DFT results

| Formula | Space group | Theory | Result |
|---|---|---|---|
| BaSr11Al4O16F4 | P422 | DFT (r2SCAN) | ab-plane effective electron mass 0.43 m0; m_e*[001] 0.42 m0 |
| titanium manganese germanide TiMn6Ge6 | P6/mmm | DFT (r2SCAN) | avg. Im ε_inter for λ from 800 to 2500 nm 35 |
| CrCo2Ir | Ama2 | DFT (r2SCAN) | ρλ figure of merit along the worst transport axis 14.9 ×10⁻¹⁶ Ω m²; degree of transport spin polarisation -31 % |
| intermetallic Ca2Rh | C2/m | DFT (r2SCAN) | perceptual lightness L* 75; CIE a* 1; b* (CIELAB color) 3; CIE 1976 a,b chroma 3 |